Computed values

Calculations on gaseous Cu(hfac)2⁺ (triplet, cation of: bis(hexafluoroacetylacetonato)copper) with ωB97X-D3(BJ) (remark: a ground state's spin is unsure) yield a center-to-ligand d$_{min}$(Cu–O) of 1.861 angstrom, a longest Cu–O distance from the central atom to a ligand of 2.034 angstrom, a minimum O-Cu-O angle of 86 degrees and a widest O–Cu–O angle of 175 degrees.